Computed values

According to PBE, orthorhombic Cd2 Se3 Sn2 Te1 (Pmmm, No. 47) ((001) plane strained biaxially by +2.25%) has an average volume per atom of 27.6 Å³ per atom.